When P substituting for Si at the C core of a 90° Shockley partial in cubic SiC (silicon carbide) (F-43m, No. 216) (Burgers vector 1/6⟨112⟩, line along ⟨110⟩, glide plane (111), core structure: glide set, with the double-period reconstruction, one defect per 12.3 Å of line) is calculated with HSE06 on r2SCAN geometries (remark: the same calculation in r2SCAN missed its lab check in Si), the binding energy to the dislocation in charge state +1 (positive = attractive) is 0.30 eV.
We ran r²SCAN on a nitrogen dangling bond with three Ga neighbours plus an added Cl atom, near the interface of Si3N4 grown on the polar faces of Al0.25Ga0.75N (distance from interface 2 1.0 Å, within Al0.25Ga0.75N, (000-1) N-face in contact with Si3N4) (remark: one site in one model; the site was built around H, so may be tight; a lower structure may be missing; the passivant doesn't stay bonded at the defect; the defect moves or rebonds away from this site; not checked against measurements) and found that its passivation reaction energy Er (products minus reactants) using Cl2 molecules as the reference, with the Fermi level halfway between the Al0.25Ga0.75N band edges is 1.15 eV and its passivation energy ΔE_pass with HCl as precursor and 1/2 H2 as by-product (negative = exothermic), EF at midgap of Al0.25Ga0.75N is 2.12 eV.
We ran harmonic transition-state theory on RPBE//rev-vdW-DF2 on the surface dissociation step Hf(NH3)Cl* + * → Hf(NH2)Cl* + H* on Hf/N-terminated HfN(100) (remark: the barrier may be too low, as DFT didn't follow the whole path) and found that its log10 of the forward rate constant in s⁻¹ at 200 °C is 9.7, its log10 of the forward rate constant in s⁻¹ at 300 °C is 10.2, its log10 of the forward rate constant in s⁻¹ at 400 °C is 10.5 and its log10 kb (s⁻¹ per site, unit coverages) at 300 °C is -3.9.
When the removal of one surface atom as SiCl2(g) on (100) surface of Si0.5Ge0.5, reconstructed p(2×2) with buckled dimers and initially bare, after adsorbing 8.2 Cl per square nanometre (lateral cell area of 1.23 nm²) is calculated with rev-vdW-DF2//r2SCAN+rVV10 (remark: not checked against measurements; a rebuilt layer, which a real surface needn't reach; an upper bound; one random arrangement of the alloy), the minimum removal energy over the sites sampled, any ligands coming from the surface is 2.53 eV.
When a substitutional nitrogen impurity (N_O) in an amorphous oxide of In and Zn in the atomic ratio 1:2 (O site with Zn, In, In, Zn neighbours at 1.94, 2.17, 2.17, 2.32 Å in the undoped host, at EF = CBM, vs ½N2 and ½O2) is calculated with DD-PBE0 (remark: a learned potential made the glass; not checked against measurements, and a related check on crystals missed; one site in one model; includes a lasting rearrangement of the glass), the energy required to form the defect in charge state +1 is 5.99 eV and the energy required to form the defect in charge state -1 is 4.05 eV.
When the reaction 1/2 O2(g) → O(surface) on initially clean InP(110) after adsorption of 4.1 O atoms per nm² (lateral cell area of 1.47 nm²) is calculated with r2SCAN+rVV10 (remark: this method missed its lab check on metals; a rebuilt layer, which a real surface needn't reach), the average reaction energy from zero to this coverage is -3.08 eV and the mean reaction energy between 2.0 nm⁻² and this coverage is -3.29 eV.
When substitutional hydrogen on an oxygen site, H_O, in amorphous indium tungsten zinc oxide (In:W:Zn = 3:1:2) (site mean, EF set to the CBM, μ values = ½E(O2) and ½E(H2)) is calculated with HISS (remark: a learned potential made the glass; not checked against measurements; single trapped electrons weren't searched, and may be lower in hybrids; at some sites another trap is over 1 eV lower), the energy required to form the defect in charge state -1 is 3.70 eV.
We ran r2SCAN+rVV10 on a lone Sn adatom at a square-microfaceted A step on Ir(111) and found that its total-energy difference, adatom at the base of the step minus adatom on the terrace is -1.183 eV.
We ran PBEsol ΔSCF on r2SCAN+rVV10 geometries on a C atom (in C2H5; bonded to 2 H and C, and to Hf of the surface) of the adsorbed product of the step GaEt3 → GaEt2* + Et* on clean monoclinic HfO2(-111) surface (surface coverage 0.76 nm⁻²) (remark: not checked against measurements; the product may have lower forms) and found that its C 1s CLS (zero at C attached to 3 H and C in gas-phase Et3Ga) is -2.68 eV.
We ran RPBE on r2SCAN geometries on a cadmium atom occupying a nickel lattice site (Cd_Ni) in cubic NiSi2 (nickel disilicide) (Fm-3m, No. 225) (chemical potentials bounded by the elemental phases or spontaneous vacancy formation, competing compounds not considered) (remark: not checked against measurements) and found that its dissolution energy of Cd from bulk Cd (Ni-rich) is 4.62 eV and its dissolution energy of Cd from bulk Cd (Si-rich) is 3.68 eV.
When INT3 of OH⁻ attack on the Si-N bond of the Si₃N₄ cluster model SiF3-N(SiH3)2 in aqueous solution (6 further explicit waters, etchant at 1 mol/L, associative path; at this point: adduct) is calculated with B3LYP-D4/C-PCM, the Si(central)–N(leaving) bond length is 2.078 Å.
When the nitrogen–nitrogen complex (N_O–N_O) in rutile stannic oxide (P42/mnm, No. 136) (charge +1, spin 1/2, about C1 symmetry, nucleus: N with 1 N at 1.42 Å and 3 Sn at 2.14 to 2.23 Å, part of the defect, 1.42 Å from the atom with the most spin) is calculated with r2SCAN on HSE06 geometries (remark: this charge is never the stable one; the sign means little, as η is near 1), the quadrupolar coupling constant CQ for nitrogen-14 is 4.10 MHz.